MACE-MPA-0 (machine-learned potential) gives Li₂AlIrO₄ in P2/m, monoclinic ((100) plane strained biaxially by -1%) a volume of 8.9 Å³/atom.
r2SCAN meta-GGA gives RuRh₅ in P2/m, monoclinic a calculated band gap of 0.00 eV.
r2SCAN+D3(BJ)+SOC gives TiNb₂C₂ in R-3m, rhombohedral a density of states within about 0.2 eV of the Fermi level of 0.253 states/eV per atom.
DFT (PBEsol) gives ScIn2N3 in Imm2 a mean electron effective mass of 0.25 m_e.
r2SCAN meta-GGA predicts that Cu₂CdSiS₄ in Pmn2₁, orthorhombic (+1.5% [010] uniaxial strain) has a static dielectric constant of 9.2.
DFT (PBEsol) gives Co₄Ti₃Mn in Im-3m, cubic a lowest optical phonon at the zone centre (negative if imaginary) of 137.2 cm⁻¹.
PET-OMat-S (machine-learned potential) predicts that HfPd in P4/nmm, tetragonal has a volume of 18.4 Å³/atom.
AM05 gives Ba₂SrRuS₆ in R-3, rhombohedral (remark: not the ground state) a density of states within about 0.2 eV of the Fermi level of 1.015 states/eV per atom, a spin polarisation near the Fermi level of 13.74 % and a largest spin moment on one atom of 1.133 μB.
r2SCAN meta-GGA gives Nb₄VCrMn₆ in I4/mmm, tetragonal a formation energy of 0.10 eV/atom.
r2SCAN-L predicts that CuNb2S5O in P1 (+1.5% uniaxial strain along [010]) has a density of states within about 0.2 eV of the Fermi level of 0.297 states/eV per atom.
DFT (PBEsol) gives LaTiAs in P4/nmm, tetragonal a density of states within about 0.2 eV of the Fermi level of 0.889 states/eV per atom, a shear modulus (Hill average) of 27.63 GPa, a Young's modulus (Hill average) of 74.10 GPa, an elastic constant C11 of 119.6 GPa, an elastic constant C12 of 80.65 GPa and an elastic constant C13 of 52.79 GPa.
r2SCAN-L predicts that Ir₂CuNiAl₄ in C222, orthorhombic has a volume of 13.2 Å³/atom.
DFT (PBEsol) gives Zr2NbN3 in P-3m1 a density of states within about 0.2 eV of the Fermi level of 0.360 states/eV per atom, a Drude plasma energy (mean over directions) of 8.046 eV, a Drude plasma energy (in the basal plane) of 8.216 eV, a Drude plasma energy (along c) of 7.696 eV, a resistivity times mean free path, ρλ (mean over directions) of 6.983 10⁻¹⁶ Ω m² and a resistivity times mean free path, ρλ (in the basal plane) of 6.543 10⁻¹⁶ Ω m².
DFT (PBEsol) predicts that Cs₆Br₅Cl in P-62m, hexagonal has a shear modulus (Hill average) of 5.31 GPa, a Young's modulus (Hill average) of 13.96 GPa, a highest zone-centre vibration of the computed cell of 102.3 cm⁻¹, an energy of mixing from CsCl and CsBr in the P63/mmc structure of 1.746 meV/atom, a Poisson's ratio (Hill average) of 0.314 and a longitudinal speed of sound in a polycrystal of 2.285 km/s.
r2SCAN meta-GGA gives Ba₂InPO₆ in Fm-3m, cubic a mean electron effective mass of 0.22 m_e.
HSE06 hybrid DFT gives MnAu5 in P-62m (at 6 GPa) (remark: without LO-TO splitting) a highest zone-center phonon frequency of 180 cm-1.